rev-vdW-DF2 predicts that solid Sn(C5H8NS2)(Me)2Cl (C5H8NS2 has SMILES S=C([S-])N1CCCC1) (molecular solid crystallizing in P-1, primitive cell containing 2 formula units) has an average length of the Sn–Cl bonds of 2.511 Å, an average length of the Sn–S bonds of 2.654 Å, an average length of the Sn–C bonds of 2.143 Å, a shortest intermolecular d(S···S) of 3.36 Å, a shortest intermolecular sulfur–hydrogen contact distance of 2.82 Å and a shortest intermolecular d(H···H) of 2.21 Å.
transition-state theory on optB88-vdW//r2SCAN+rVV10 predicts that HfCl4 adsorbed on a full inhibitor layer of ethanethiol (bound by EtSH → C2H5S* + ½ H2; 6.1 per nm²), less one molecule per cell, on bare W(110) (1.48 nm² cell, gas at 10 Pa) (remark: not checked against measurements; it binds more strongly between the inhibitors; rates may be too high at low temperature; with estimated vibrations) has a log10 θ_mol,eq (fractional, non-reactive) at 250 °C of -8.8.
transition-state theory on PBEsol gives a lone copper adatom at a B step on Cu(111) whose edge has manganese in every second site (remark: the same calculation in r2SCAN+rVV10 missed its lab check on barriers; the added element's arrangement is assumed) a hop frequency per pathway on the terrace at 25 °C of 6e+10 s⁻¹.
r2SCAN ΔSCF on r2SCAN+rVV10 geometries predicts that an O atom (in C6H14O3V; bonded to C and V; one of 2 alike) of the adsorbed product of the step O-H* + VO(OiPr)3 → O-VO(OiPr)2* + iPrOH on α-cristobalite SiO2(101) slab with single (Q3) silanols at a coverage of 4.9 nm⁻² (coverage 0.61 × 10¹⁴ cm⁻²) (remark: not checked against measurements; the product may have lower forms) has a core-level O 1s binding-energy shift (relative to O bonded to C and V in gaseous VO(OiPr)3) of 0.56 eV, an initial-state part of the O 1s shift (relative to O bonded to C and V in gaseous VO(OiPr)3) of 1.18 eV and a final-state (screening) part of the O 1s shift (relative to O bonded to C and V in gaseous VO(OiPr)3) of -0.62 eV.
r2SCAN with semicore states predicts that an O atom (bonded to 1 In and 3 Zn at 1.94 to 2.20 Å) in amorphous oxide of In and Zn in the atomic ratio 1:5 (undefected host, quenched structure no. 1) (remark: such values missed their lab check; a learned potential made the glass) has a C_Q (e²qQ/h) of ¹⁷O of -2.63 MHz.
DFT (PBEsol) gives triclinic CsHg [P-1] (relaxed using the r2SCAN functional, a the shortest axis and c the longest) a resistivity-mean free path product ρλ in the constant-λ approximation (from the orientationally averaged conductivity) of 46.3 ×10⁻¹⁶ Ω m².
RPBE predicts that orthorhombic YNi4Si [Cmmm] (with b the longer of the a and b axes) (remark: not checked against measurements) has an areal ballistic conductance for transport normal to the (001) plane of 0.659 ×10¹⁵ S/m², an areal ballistic conductance for transport normal to the (100) plane of 0.561 ×10¹⁵ S/m², an areal ballistic conductance for transport normal to the (010) plane of 0.706 ×10¹⁵ S/m², an areal ballistic conductance for transport normal to the (110) plane of 0.591 ×10¹⁵ S/m², an areal ballistic conductance for transport normal to the (101) plane of 0.626 ×10¹⁵ S/m² and an areal ballistic conductance for transport normal to the (011) plane of 0.694 ×10¹⁵ S/m².
r2SCAN on HSE06 geometries gives Sn on Si's site next to interstitial F in diamond cubic Si [Fd-3m] (charge 0, spin 1/2, about Cs symmetry, nucleus: Si with 3 Si at 2.33 Å and 1 Sn at 2.51 Å, 2.51 Å from the atom with the most spin) (remark: this charge is never the stable one; probably depends on the cell's size; the isotropic part lacks core polarization) a ²⁹Si isotropic hyperfine coupling constant of -40.8 MHz and an anisotropic ²⁹Si hyperfine constant b (A∥ = a + 2b) of -3.36 MHz.
HSE06 on r2SCAN geometries predicts that a Zn atom (bonded to 4 O; 4.00 Å from the defect) at an O vacancy holding one H (charge -1; as H on metal; the missing O was bonded to 2 In and 2 Zn; nearest metals Zn at 1.5 Å, Zn at 2.1 Å, In at 2.5 Å, In at 2.5 Å and In at 2.9 Å) in amorphous InGaZnO_x (In/Ga/Zn molar ratio 2/1/1) (remark: such values missed their lab check; a learned potential made the glass; it may ionize in a larger cell; metals trap two of the electrons, and in HSE06 such forms are almost never as stable as charge +1; includes a lasting rearrangement of the glass) has a ⁶⁷Zn quadrupolar coupling constant C_Q of -18.0 MHz.
r2SCAN ΔSCF on r2SCAN+rVV10 geometries gives an O atom (in C2H3O; bonded to C, and to Si of the surface) of reacted acetic acid (split into C2H3O (on Ni and Si) and OH (on Si)) on clean NiSi(010) surface (indexed in Pnma with b as the shortest axis) (coverage 0.89 × 10¹⁴ cm⁻²) (remark: its lab check passed, but had no case like this; the thin slab distorts; the surface is metastable, as it has a lower form; other products may be lower) a binding energy of the O 1s photoemission line (zero at the Fermi level, calibrated using one measured line) of 531.29 eV.
CCSD(T)//ωB97X-D3(BJ) predicts that the dipolar dissociation (DD) channel e⁻ + O3 → O⁻ + [O2]⁺ + e⁻ (gas phase) (parent molecule: ozone) (remark: not checked against measurements) has a thermodynamic energy threshold E_thr at 0 K of 11.33 eV.
RPBE on rescaled r2SCAN geometries gives a freestanding (100) thin film (t = 0.22 nm) of cubic CoSi [P2_13] (4 atomic layers, both surfaces Co/Si-terminated and cut 0.87 Å above the next Co/Si plane, T = 300 K, transport along the lower-conductivity in-plane <100> direction) (remark: not checked against measurements; the relaxation wasn't fully converged; functionals differ widely on its moments) a ballistic conductance per unit width at E − EF = -0.2 eV of 3.05 G₀/nm, a ballistic conductance per unit width at E − EF = -0.1 eV of 2.42 G₀/nm, a ballistic conductance per unit width at E − EF = +0.1 eV of 3.62 G₀/nm and a ballistic conductance per unit width at E − EF = +0.2 eV of 3.14 G₀/nm.
DFT (r2SCAN) gives a Ga atom (bonded to 4 O; 3.48 Å from the defect) at an O vacancy holding one H (charge -1; as H on metal; the missing O was bonded to 1 In, 2 Ga and 1 Zn; nearest metals Ga at 1.9 Å, Ga at 2.2 Å, In at 2.3 Å, Ga at 2.9 Å and Zn at 3.0 Å) in low-density a-InGaZnO4 model with ρ = 4.75 g·cm⁻³ (remark: such values missed their lab check; a learned potential made the glass; metals trap two of the electrons, and in HSE06 such forms are almost never as stable as charge +1; the sign means little, as η is near 1) a ⁷¹Ga quadrupolar coupling constant C_Q of 11.8 MHz and an asymmetry ηQ of the quadrupole coupling tensor of 1.
PBEsol ΔSCF on r2SCAN+rVV10 geometries gives a surface Al atom (bonded to 6 Ni and 4 Al, and to S of the adsorbate; level with the adsorbate-free surface's top heavy atom; one of 2 alike) beside reacted COS (split into CO (on Ni) and S (on Al and Ni)) on clean (110)-oriented NiAl surface (coverage 1.08 × 10¹⁴ cm⁻²) (remark: its lab check passed, but had no case like this; its calibration, in a metal, may not carry over; other products may be lower) a binding energy of the Al 2p3/2 photoemission line (zero at the Fermi level, calibrated using one measured line) of 72.82 eV.
r2SCAN+rVV10 gives NMe3 adsorbed on bare TiN(100) (molecular adsorption, coverage 0.86 nm⁻²) a length of the shortest adsorbate-to-surface N-Ti bond of 2.45 Å and a largest change in C-N bond length on adsorption of 0.020 Å.
ωB97M-V//ωB97X-D3(BJ) predicts that the gas-phase dissociation EtCOOH → CH3CH2CO + OH (parent molecule: propionic acid) (remark: not checked against measurements) has a D_0 of 4.67 eV.
HSE06 on r2SCAN geometries predicts that cubic SiC (3C, F-43m) with 3.7% of the carbon atoms replaced by gallium (1.8×10²¹ cm⁻³) (non-SOC calculation, ordered array of neutral impurities, host at its undoped r2SCAN lattice constants) (remark: not checked against measurements; the valence band edge is ill-defined) has a calculated mean energy of the second-lowest minority-spin Ga p level in the gap (above the valence band edge) of 1.76 eV, a calculated bottom of the second-lowest minority-spin Ga p level in the gap (above the valence band edge) of 1.76 eV, a calculated top of the second-lowest minority-spin Ga p level in the gap (above the valence band edge) of 1.76 eV, a filling of the second-lowest minority-spin Ga p level in the gap of 38 % and a share on Ga of the second-lowest minority-spin Ga p level in the gap of 31 %.
HSE06 on r2SCAN+rVV10 geometries gives substitutional La_Zr defect at the (010) 180° domain wall of Pca2_1 ZrO2 (no sign change of the tetragonal X2⁻ mode, polar layers in register, net charge -1, defect at fractional position (0, 0, 0) of the nonpolar parent, wall area 54 Å² per defect, wall migration by the shift-inside path (O stays in its cation tetrahedron)) (remark: not checked against measurements; the wall slides freely from some places; uncorrected for its images' field, which can attract the wall) a domain-wall step barrier through the defect, easier direction of 0.112 eV, an energy barrier for the domain wall to step through the defect in the harder direction of 0.132 eV, a maximum cumulative energy rise as the domain wall passes the defect, easier direction of 0.267 eV and an overall barrier to wall passage through the defect, higher-barrier direction of 0.357 eV.
r2SCAN on HSE06 geometries predicts that a vacancy of As next to interstitial H in zinc-blende GaAs [F-43m] (charge +1, spin 1/2, about Cs symmetry, nucleus: Ga with 4 As at 2.45 to 2.47 Å, 4.09 Å from the atom with the most spin, mean of 2 alike) (remark: this charge is never the stable one) has a Voronoi spin population of the atom of 0.019 electrons.
PBE0-D3(BJ)//ωB97X-D3(BJ) gives the gas-phase dissociation HfCl3(NHtBu) → HfCl2(NHtBu) + Cl (remark: not checked against measurements) a D_0 of 5.27 eV.
ωB97M-V/C-PCM//B3LYP-D4 predicts that F⁻-induced Ge–Si bond scission in the SiGe model cluster GeH(SiH3)2-SiH3 in water (direct reaction in 1 M etchant without forming an adduct, 3 extra explicit solvent waters) (remark: this method missed its lab check) has a reactant-complex free energy at 25 °C, referenced to the free reactants of 44.3 kJ mol⁻¹, a Gibbs energy of the first transition state relative to the separated reactants (Ge-F forms, Ge-O forms and Ge-Si breaks, 25 °C) of 175.6 kJ/mol, a relative Gibbs energy ΔG of the intermediate (bond cleaved, incoming group bound to the central atom, 25 °C, separated reactants as zero) of 167.4 kJ mol⁻¹, a ΔG‡(TS2, H transfer) measured from the separated reactants at 25 °C of 171.0 kJ mol⁻¹ and a ΔGPC relative to isolated reactants (T = 25 °C) of 60.2 kJ mol⁻¹.
PBEsol ΔSCF on r2SCAN+rVV10 geometries gives a surface Ru atom (bonded to H, 6 Al and 4 Ru; level with the adsorbate-free surface's top heavy atom) beside reacted HCl (split into Cl (on Al and Ru) and H (on Ru)) on bare RuAl(110) (coverage 1.00 per nm²) (remark: its lab check passed, but had no case like this; its calibration, in a metal, may not carry over; other products may be lower) a binding energy of the Ru 3d5/2 photoemission line (zero at the Fermi level, calibrated using one measured line) of 278.62 eV.
DFT (r2SCAN) gives a vacancy of Ga next to interstitial H in wurtzite GaN [P63mc] (net spin 1 μB at charge +1 and 2 μB at charge 0) (remark: the spin is unsure; may be a broken-symmetry spin state; such values missed their lab check) a luminescence band width at 0 K for capture of an electron by the defect with charge +1 of 0.33 eV.
PBEsol Born charges gives the cell's unreacted O-H bonds (19, held in place) around the step O-H* + SiH3(NSi2H6) → O-SiH3* + disilazane on hydroxylated α-Al2O3(0001) surface with 15.3 bridging OH groups per nm² (1.4 nm² supercell) (remark: not checked against measurements; rough, from few k-points) a total infrared stretching intensity before the reaction step, polarised perpendicular to the surface of 122 km/mol.
r2SCAN+rVV10//rev-vdW-DF2 predicts that Al(C2H5)I2* on Al/Sc-terminated Al3Sc(111) (remark: the same calculation in rev-vdW-DF2 missed its lab check on binding energies; some starts fell apart, so it may be short-lived) has a harmonic Gibbs free energy of adsorption at 10 Pa and 200 °C of -1.01 eV, a harmonic Gibbs free energy of adsorption at 10 Pa and 300 °C of -0.73 eV and a harmonic Gibbs free energy of adsorption at 10 Pa and 400 °C of -0.46 eV.
DFT-LDA predicts that Y,Ti-codoped polar orthorhombic (Pca2_1) Hf0.5Zr0.5O2 with Y on 6.25% and Ti on 3.12% of the cation sites and compensating vacancies on 1.56% of the O sites (fully relaxed, one Zr15Hf14Y2TiO63 SQS, lowest unconstrained polarization switching pathway found for 32 f.u.) (remark: not checked against measurements) has a switching barrier Eb of 20.9 meV per formula unit.
optB88-vdW//rev-vdW-DF2 gives a (102)-oriented surface of orthorhombic Ni2Si [Pnma] (outer planes as cut: Ni2/Ni/Ni/Si at depths of 0.0/0.5/0.9/1.1 Å, axes: 5.0 × 3.7 × 7.0 Å) (remark: not checked against measurements) a work function of 4.96 eV. In the lab, Ni2Si (Pnma) shows a work function of 4.79 eV (polycrystal).
hybrid DFT (HSE06) predicts that C on O's site with added F near the interface of amorphous Al2O3 on amorphous InGaZnO4 (1.2 Å into the amorphous InGaZnO4 from interface 1) (remark: one site in one model; includes a wider rearrangement of the stack; a nearby site is lower; a lower state of another sort isn't counted; not checked against measurements) has an Eb(F) referenced to F interstitial 6.3 Å inside a-InGaZnO4, bound > 0, EF = EV of a-InGaZnO4 of -2.52 eV, an EB, positive when bound, relative to interstitial F 6.3 Å deep in amorphous InGaZnO4, EF at the centre of the amorphous InGaZnO4 gap of 0.10 eV and an Eb (positive if bound) vs. interstitial F 6.3 Å into amorphous InGaZnO4, EF at the conduction band minimum of amorphous InGaZnO4 of 0.24 eV.
DFT (r2SCAN) gives Li-P co-doped wurtzite GaN with 12.5% Li and 12.5% P on the cation sites (zero pressure, one Ga36Li6P6N48 SQS, single-domain state) (remark: the same calculation in r2SCAN+rVV10 missed its lab check) a 33 component of the piezoelectric strain tensor d of 1.5 pm/V, a 31 component of the piezoelectric strain tensor d of -1.1 pm/V, a 15 component of the piezoelectric strain tensor d of -2.7 pm/V and a d33,f of a substrate-clamped film along the c axis of 0.93 pm/V.
harmonic transition-state theory on optB88-vdW//rev-vdW-DF2 predicts that the reaction CO* → C* + O* on Mo/Si-terminated tetragonal MoSi2(110) (remark: the same calculation in rev-vdW-DF2 missed its lab check on barriers; a much lower path may exist) has a base-10 logarithm of the forward reaction rate constant in s⁻¹ at 200 °C of -5.7, a base-10 logarithm of the forward reaction rate constant in s⁻¹ at 300 °C of -2.7, a base-10 logarithm of the forward reaction rate constant in s⁻¹ at 400 °C of -0.6, a log10 of the reverse rate coefficient in s⁻¹ per surface site at 300 °C, for unit coverages of the reacting species of -5.1 and a log10 of the reactive sticking coefficient at 300 °C of -1.4.
r2SCAN-D4//ωB97X-D3(BJ) gives the gas-phase ion-pair formation e⁻ + AlH(NEt2) → AlH⁻ + NEt2⁺ (rearranged) + e⁻ (remark: not checked against measurements) a thermodynamic energy threshold E_thr at 0 K of 7.41 eV.
harmonic transition-state theory on r2SCAN+rVV10//rev-vdW-DF2 predicts that scission of surface-bound COH into surface-bound OH and a carbon adatom on Rh(211) (remark: the same calculation in rev-vdW-DF2 missed its lab check on barriers; the slab's lower magnetic state isn't used) has a base-10 logarithm of the forward reaction rate constant in s⁻¹ at 200 °C of 3.3, a base-10 logarithm of the forward reaction rate constant in s⁻¹ at 300 °C of 4.9, a base-10 logarithm of the forward reaction rate constant in s⁻¹ at 400 °C of 6.0 and a log10 of the reverse rate coefficient in s⁻¹ per surface site at 300 °C, for unit coverages of the reacting species of -1.3.